Computed values

Compound, Space group, Method, Net magnetic moment [μB per atom]
ThGeTe4, "Cmc2_1, no. 36", rev-vdW-DF2, 0.00